Crystal & Space group & System & Method & Result \\
\hline
GeS$_{3}$ & P$\bar{3}$m1 & - & r2SCAN+rVV10 & mean atomic volume 21.6 Å3/atom \\
Cu3O4 & P21/c & - & r2SCAN+U & mass per unit volume 5.92 g/cm³; signed distance to the hull of all other phases (positive above) 72 meV/atom \\
NaLi$_{12}$Ni$_{4}$CuN$_{6}$ & P$\bar{3}$m1 & - & r²SCAN & mass per unit volume 3.05 g/cm³; signed distance to the hull of all other phases (positive above) 29 meV/atom; cohesive energy (E$_{coh}$) 3.34 eV/atom \\
MnRuCu3As & Cmcm & - & r²SCAN & largest site-resolved magnetic moment 3.99 Bohr magnetons; volume magnetization μ$_{0M}$ 0.00 T; absolute DOS spin polarization at E$_{F}$ 0.00 %; energy of the lowest non-ferromagnetic order relative to the ferromagnetic state -41 meV per magnetic atom \\
Sc$_{29}$Ta$_{8}$Ag$_{38}$Al$_{5}$ & P4/mmm & - & r²SCAN & mean atomic volume 18.9 Å3/atom \\
Mg15Mo4O21 & P63/mcm & - & r2SCAN+U & largest site-resolved magnetic moment 1.69 Bohr magnetons; volume magnetization μ$_{0M}$ 0.00 T; energy of the lowest non-ferromagnetic order relative to the ferromagnetic state -417 meV per magnetic atom \\
HfMnSiH & P4/nmm & - & r²SCAN & magnetization M 0.56 Bohr magnetons per atom \\
Mn$_{2}$FeRu & I4/mmm & - & r²SCAN & theoretical energy gap 0.00 eV \\
Sr$_{2}$ZnO$_{2}$(SeO$_{4}$) & Pnma & - & r²SCAN & mean atomic volume 17.1 Å3/atom \\
molybdenum pentoxide (Mo$_{2}$O$_{5}$) & P2$_{1}$/c & - & r2SCAN+rVV10 & mean atomic volume 11.6 Å3/atom \\
cuprous ferrite (CuFeO$_{2}$) & P3m1 & - & r2SCAN+U & stabilization energy of the most stable spin configuration found, collinear or not, relative to the trial's own configuration 10.4 meV per magnetic atom; energy lowering due to spin noncollinearity with the structure frozen 12.4 meV per magnetic atom; angle between moments on the nearest non-collinearly aligned neighbours 120 degrees; E(lowest collinear) − E(noncollinear) 10.4 meV per magnetic atom; noncoplanar stabilization energy relative to the most stable coplanar or collinear spin configuration 0.0 meV per magnetic atom; stabilisation of the most favourable collinear or non-collinear magnetic structure with respect to FM 126 meV per magnetic atom \\
FeOs$_{4}$AlB$_{2}$ & P$\bar{6}$m2 & double counting: fixed, kelvin: 600 & r2SCAN+DMFT at 600 K with a fixed double counting, paramagnetic & gap in the paramagnetic DMFT spectral function 0.0 eV; largest DMFT instantaneous on-site magnetic moment (z component) 2.14 Bohr magnetons \\
GaTi4SbO12 & Fdd2 & (010) surface & r²SCAN & specific surface energy 1.09 J/m2 \\
CoBe2 & P6/mmm & - & r²SCAN & mean atomic volume 8.5 Å3/atom \\
Ru$_{2}$VO$_{4}$F$_{2}$ & P4$_{2}$/mnm & - & r2SCAN+U & formation energy per atom -1.81 eV/atom \\
GaRuNbO6 & P-1 & - & r²SCAN & magnetization M 0.01 Bohr magnetons per atom \\
MgAgAs & Pnma & - & r2SCAN+rVV10 & mass per unit volume 5.94 g/cm³; cohesive energy (E$_{coh}$) 3.00 eV/atom; N(E$_{F}$) 0.003 per eV per atom \\
TiFeCoSi & F$\bar{4}$3m & - & r²SCAN & mass per unit volume 6.83 g/cm³; signed distance to the hull of all other phases (positive above) 37 meV/atom; cohesive energy (E$_{coh}$) 5.25 eV/atom; N(E$_{F}$) 0.26 per eV per atom \\
Ac$_{4}$AgGeP$_{3}$ & R3m & - & HSE & theoretical energy gap 0.00 eV \\
Sc4Se5 & C2/m & - & r2SCAN+rVV10 & mass per unit volume 4.74 g/cm³; signed distance to the hull of all other phases (positive above) 26 meV/atom; cohesive energy (E$_{coh}$) 5.32 eV/atom; N(E$_{F}$) 0.34 per eV per atom \\
ZnTiN2 & Pna21 & - & r²SCAN & magnetization M 0.00 Bohr magnetons per atom \\
(101) VSCl surface & C2/m & - & r2SCAN+rVV10 & specific surface energy 0.33 J/m2 \\
K2PtO4 & I4/mmm & - & r²SCAN & magnetization M 0.00 Bohr magnetons per atom \\
Cu$_{2}$ZnGe$_{2}$ & Cmmm & - & r²SCAN & mean atomic volume 16.4 Å3/atom \\
(110) Ti$_{4}$Mn$_{2}$InAl surface & P$\bar{4}$m2 & - & r²SCAN & specific surface energy 1.93 J/m2 \\
CuGaMoO5 & Pca21 & - & r²SCAN & mass per unit volume 5.73 g/cm³; signed distance to the hull of all other phases (positive above) 33 meV/atom; cohesive energy (E$_{coh}$) 5.08 eV/atom \\
Sb$_{2}$F$_{7}$ & P2$_{1}$/m & - & r2SCAN+rVV10 & theoretical energy gap 4.47 eV \\
LiCuZnIn$_{2}$Te$_{5}$ & P1 & - & r2SCAN+rVV10 & shear modulus 17 GPa; elastic modulus (E) 46 GPa \\
MnCo$_{2}$Ir & P4/mmm & - & r²SCAN & largest site-resolved magnetic moment 3.46 Bohr magnetons; volume magnetization μ$_{0M}$ 1.00 T; absolute DOS spin polarization at E$_{F}$ 42 %; energy of the lowest non-ferromagnetic order relative to the ferromagnetic state -81 meV per magnetic atom \\
TiTa$_{3}$N$_{6}$ & Cmm2 & - & r²SCAN & mean atomic volume 10.1 Å3/atom \\
MoFeSi & Pnma & - & GGA-PBEsol & formation energy per atom -0.47 eV/atom \\
SrSn$_{2}$O$_{5}$ & Cmcm & - & r²SCAN & mass per unit volume 6.13 g/cm³; signed distance to the hull of all other phases (positive above) 106 meV/atom; cohesive energy (E$_{coh}$) 4.96 eV/atom \\